Computed values

* LiCaAgAl [F-43m], at p = 7.5 GPa: DFT (PBEsol) (remark: without LO-TO splitting) ω_max(Γ) 354 cm^-1
* Na2ZnHfO4 [C2/m], +2.4% shear, axes [010] and [100]: r2SCAN meta-GGA (remark: without LO-TO splitting) ω_max(Γ) 620 cm^-1
* cubic ReO3, +1% equibiaxial strain in (110): WC (remark: without LO-TO splitting) ω_max(Γ) 735 cm^-1
* Pb2ZrRuO6 [Pmm2]: SevenNet-0 (machine-learned potential) (remark: without LO-TO splitting) ω_max(Γ) 666 cm^-1
* Pb2ZnS2Se [P-3m1]: PET-OMat-S (machine-learned potential) (remark: without LO-TO splitting) ω_max(Γ) 231 cm^-1
* Cu3Ga [Pm-3m]: DFT (PBEsol) (remark: without LO-TO splitting) ω_max(Γ) 235 cm^-1
* half-Heusler ScPdSb [F-43m]: DFT (PBEsol) (remark: without LO-TO splitting) ω_max(Γ) 219 cm^-1
* C [Fd-3m], -1.5% biaxial strain in the (001) plane: DFT-LDA (remark: without LO-TO splitting) ω_max(Γ) 1370 cm^-1 [experiment: unstrained C (diamond, Fd-3m): highest zone-centre phonon 1331 cm⁻¹ (Raman)]
* W6C5 [C2/m]: PET-OMat-S (machine-learned potential) (remark: without LO-TO splitting) ω_max(Γ) 710 cm^-1
* YAlO3 [R3m]: SevenNet-0+D3(BJ) (machine-learned potential) (remark: without LO-TO splitting) ω_max(Γ) 655 cm^-1
* Sn2CGe [P-4m2], at p = 4 GPa: DFT (PBEsol) (remark: without LO-TO splitting) ω_max(Γ) 501 cm^-1
* WMoO4 [P-6m2], -3% biaxial strain in the (0001) plane, other dimensions held: PET-OMat-S+D3(BJ) (machine-learned potential) (remark: without LO-TO splitting) ω_max(Γ) 775 cm^-1
* Ge3S2Se [I4/mmm]: DFT (PBEsol) (remark: without LO-TO splitting) ω_max(Γ) 195 cm^-1
* TiNbAl2 [Pmmm]: DFT (PBEsol) (remark: without LO-TO splitting) ω_max(Γ) 318 cm^-1
* Ba2TiTaO6 [P4/mmm], +3.38% shear, axes [100] and [001]: DFT (PBE) (remark: without LO-TO splitting) ω_max(Γ) 584 cm^-1
* ZnB2CGe [Pmn2_1]: PET-OMat-S (machine-learned potential) (remark: without LO-TO splitting) ω_max(Γ) 1188 cm^-1